With r²SCAN, we obtain for orthorhombic CsHg2 (Imma) a Cs 5p orbital occupancy per atom of 6.0, an occupied Cs 5p band center relative to the Fermi level of -10.39 eV, a Hg 5d orbital occupancy per atom of 10 and an occupied Hg 5d band center relative to the Fermi level of -7.54 eV. Calculations on triclinic Sr4ZnGa (P-1) with r²SCAN yield a Zn 3d orbital occupancy per atom of 10, an occupied Zn 3d band center relative to the Fermi level of -7.23 eV, a Ga 4s orbital occupancy per atom of 1.7, an occupied Ga 4s band center relative to the Fermi level of -5.66 eV, a Ga 4p orbital occupancy per atom of 3.6 and an occupied Ga 4p band center relative to the Fermi level of -0.92 eV. Calculations on triclinic CrPa4O10 (P-1) with r²SCAN yield a Cr 3d orbital occupancy per atom of 4.4, an occupied Cr 3d band center relative to the Fermi level of -2.28 eV, a Pa 6d orbital occupancy per atom of 1.4, an occupied Pa 6d band center relative to the Fermi level of -6.84 eV, a Pa 5f orbital occupancy per atom of 1.6 and an occupied Pa 5f band center relative to the Fermi level of -3.94 eV. With r²SCAN, we obtain for rhombohedral GdNi3 (R-3m) a Gd 5d orbital occupancy per atom of 2.4, an occupied Gd 5d band center relative to the Fermi level of -2.77 eV, a Gd 4f orbital occupancy per atom of 7.1, an occupied Gd 4f band center relative to the Fermi level of -4.91 eV, a Ni 3d orbital occupancy per atom of 8.8 and an occupied Ni 3d band center relative to the Fermi level of -2.01 eV. Calculations on monoclinic Y2Ru2Zn3 (C2/m) with r²SCAN yield an Y 4d orbital occupancy per atom of 2.2, an occupied Y 4d band center relative to the Fermi level of -2.21 eV, a Ru 4d orbital occupancy per atom of 7.6, an occupied Ru 4d band center relative to the Fermi level of -2.33 eV, a Zn 3d orbital occupancy per atom of 10 and an occupied Zn 3d band center relative to the Fermi level of -7.38 eV. With r²SCAN, we obtain for tetragonal CeMn2Si2 (I4/mmm) a Ce 5d orbital occupancy per atom of 2.4, an occupied Ce 5d band center relative to the Fermi level of -2.95 eV, a Ce 4f orbital occupancy per atom of 1.2, an occupied Ce 4f band center relative to the Fermi level of -0.36 eV, a Mn 3d orbital occupancy per atom of 5.6 and an occupied Mn 3d band center relative to the Fermi level of -3.16 eV. With r2SCAN+rVV10, we obtain for Yb(OH)2Cl (P21/m) a H 1s orbital occupancy per atom of 0.3, an occupied H 1s band center relative to the valence band maximum of -5.70 eV, a Cl 3p orbital occupancy per atom of 5.5 and an occupied Cl 3p band center relative to the valence band maximum of -1.43 eV. With r²SCAN, we obtain for Ti2Ni2RhPtAl2 (P-4m2) a Pt 5d orbital occupancy per atom of 8.9, an occupied Pt 5d band center relative to the Fermi level of -4.70 eV, an Al 3p orbital occupancy per atom of 2.6 and an occupied Al 3p band center relative to the Fermi level of -3.84 eV.